Computed values

Calculations on a (100) film of NiGe (about 8 Å thick) with DFT (LDA) yield an electronic density of states near the Fermi level (within about 0.2 eV) of 0.559 states/eV per atom. Calculations on the point defect Si_P (4-fold site) in InBP₂ [R3m] (substituted fraction x = 1/14) with DFT-PBE yield an electronic density of states near the Fermi level (within about 0.4 eV) of 0.181 states/eV per atom. Calculations on a two-dimensional crystal of Sc₂Se₂Te [R-3m] (3-layer) with rev-vdW-DF2 yield an electron affinity of 4.8 eV. With DFT-PBE, we obtain for titanium iridium oxide (TiIrO₄) [Cmmm] (remark: without LO-TO splitting) an ω_max(Γ) of 742 cm-1.